Computed values

With harmonic transition-state theory on rev-vdW-DF2, we obtain for SiH3F(ads) → SiH2F(ads) + H(ads) on hexagonal MoSi2(10-11) (Si termination) (remark: this method missed its lab check on barriers; the surface itself rearranges; a pose with a barely broken bond is lower; the saddle is mainly another motion than the bond's breaking) a log10 of the backward rate constant in s⁻¹ (300 °C, per site at unit coverages) of 3.5.
Calculations on the reaction HCOOH → CHO2* + H* (by C-H scission) on bare Mo(110) (1.12 nm² cell) with RPBE//r2SCAN+rVV10 (remark: r2SCAN+rVV10 missed its lab check on barriers) yield an activation barrier (from the adsorbed state) of 0.29 eV and a transition-state energy (relative to the separated reactants) of -0.37 eV.
Calculations on a protonolysis intermediate (MoO2I2 + N2H4 → MoO2(NH2NH)I + HI, gas phase) (multiplicity = 1, with the newly formed Mo-N bond, the pre-existing H-N bond and no other reacting bond) with PW6B95-D3(BJ)//ωB97X-D3(BJ) (remark: not checked against measurements) yield an enthalpy at 298 K relative to the separated reactants of 3.7 kJ/mol.
Calculations on the band of the Si-H stretch of SiH bonded to two C and Si (one mode per cell) at the reacting site after the step CH3(g) + H* → CH4(g) (at a surface Si atom) on H-covered 3C-SiC(001)-2×1 (1.5 nm² surface cell) with GGA-PBEsol (remark: the product may have lower forms) yield a harmonic wavenumber of 2100 cm-1.
With optB88-vdW//r2SCAN+rVV10, we obtain for the reaction C2H3O2* + H2 → AcOH + H* at a full inhibitor layer of acetic acid (bound by AcOH → C2H3O2* + ½ H2; 7.4 per nm²) on clean W(110) surface (surface cell area 1.48 nm²) (remark: r2SCAN+rVV10 missed its lab check on layers' densities and losses) an activation barrier (from the adsorbed state) of 1.76 eV, a transition-state energy (relative to the separated reactants) of 1.70 eV, a largest barrier from a minimum on the path itself of 1.64 eV, a reaction energy (from the separated reactants to the adsorbed products) of 1.05 eV, a reaction energy (from the separated reactants to the separated products) of 1.80 eV and a desorption energy of the gaseous product of 0.75 eV.
Calculations on the bound F–vacancy pair, with the vacancy on the Hf site, in HfN (space group Fm-3m, cubic) (F adjacent to 3 Hf and 4 N) with r²SCAN yield a shortest F-Hf distance of 2.15 Å, a shortest F-N distance of 2.19 Å and a distance of F from the nearest ideal Hf site (a vacated one) of 1.33 Å.
Calculations on the gas-phase reaction SnH3(OEt) → SnH3(OH) + C2H4 with ωB97M-V//PBE0-D3(BJ) (remark: not checked against measurements) yield an activation enthalpy at 298 K (one step) of 255.5 kJ/mol, a Gibbs energy of activation at 298 K and 1 bar (one step) of 252 kJ/mol, a Gibbs energy of activation at 500 K and 1 bar (one step) of 250 kJ/mol and a Gibbs energy of activation at 700 K and 1 bar (one step) of 247 kJ/mol.
With LAK on r2SCAN geometries, we obtain for a Zn atom (bonded to 4 O; 3.96 Å from the defect) at an O vacancy holding one H (charge +1; as H on metal; the missing O was bonded to 1 Ga and 3 Zn; nearest metals Zn at 1.7 Å, Zn at 1.8 Å, Zn at 2.6 Å, Ga at 3.2 Å and Ga at 3.2 Å) in amorphous Ga-Zn oxide (Ga:Zn = 1:1) (remark: such values missed their lab check; a learned potential made the glass; includes a lasting rearrangement of the glass) a quadrupole coupling C_Q of ⁶⁷Zn of 17.9 MHz.
Calculations on one Ca atom on free-standing graphene with a divacancy rebuilt as three pentagons and three heptagons with RPBE on r2SCAN+rVV10 geometries (remark: not checked against measurements) yield a barrier to pass through the sheet from where it lands of 8.16 eV.
Calculations on the gas-phase dissociation GeH2FCl⁺ → GeH2F⁺ + Cl with ωB97M-V//ωB97X-D3(BJ) (remark: not checked against measurements) yield a dissociation energy at 0 K of 0.93 eV.
Calculations on an O atom (bonded to 1 In and 3 Zn; 3.05 Å from the defect) at interstitial H (charge +1; as a hydroxyl; nearest metals Zn at 2.4 Å, Zn at 2.6 Å, In at 2.7 Å, In at 2.9 Å and Zn at 3.0 Å) in amorphous InGaZnO_x (In/Ga/Zn molar ratio 5/1/6) with r²SCAN (remark: not checked against measurements; a learned potential made the glass; without the cell's charged background, about 0.2 eV higher per unit of positive charge; with the core hole its sign may differ) yield an initial-state O 1s binding-energy shift (relative to its element's mean in the defect-free film) of 0.01 eV and an initial-state O 1s binding-energy shift (relative to the same atom without the defect) of 0.10 eV.
Calculations on H2 adsorbed on amorphous SiO2 with 4.1 OH per nm², carrying the product of O-H* + Mo(NMe2)4 → O-Mo(NMe2)3* + HNMe2 (1.45 nm² cell, gas at 10 Pa) with transition-state theory on rev-vdW-DF2//r2SCAN+rVV10 (remark: not checked against measurements; one patch of a glass that a learned potential made; the adsorbed molecule has a nearly broken bond; the slab has a lower form) yield a log10 of the equilibrium fractional coverage by the intact molecule, ignoring reactions (250 °C) of -10.6.
Calculations on the GaN(10-10)-supported Pd_5 cluster (bare support) (lowest-energy isomer identified, without surface reaction) with r2SCAN+rVV10 (remark: this method missed its lab check; this method wrongly makes the bulk metal magnetic) yield an energy per atom relative to the bulk metal of 0.94 eV.
With PBE0-D3(BJ), we obtain for the gas-phase reaction Hf(NEt2)4 + NH3 → Hf(NH2)(NEt2)3 + HNEt2 (remark: not checked against measurements) a reaction enthalpy at 298 K of 3.2 kJ/mol and a reaction entropy at 298 K and 1 bar of 42 J/(mol K).
With optB88-vdW//r2SCAN+rVV10, we obtain for the reaction [C5H7O2]* + HfCp2Cl2 → Cl* + [C5H7O2]Hf(C5H5)2Cl* (HfCp2Cl2 = dichlorobis(cyclopentadienyl)hafnium) at a full inhibitor layer of acetylacetone (enol) (bound by Hacac → C5H7O2* + ½ H2; 2.5 per nm²), less one molecule per cell, on clean Ru(0001) surface (surface cell area 1.57 nm²) (remark: not checked against measurements) a transition-state energy (relative to the separated reactants) of -0.49 eV, an activation barrier (from the adsorbed state) of 0.64 eV and a reaction energy (from the separated reactants to the adsorbed products) of -1.29 eV.
Calculations on a Ca_Si center in α-Si3N4 (at the 6c position, 4 × N at ⟨d⟩ = 1.74 Å) with DD-RSH-CAM yield a highest stable charge of 4 e and a lowest stable charge of -2 e.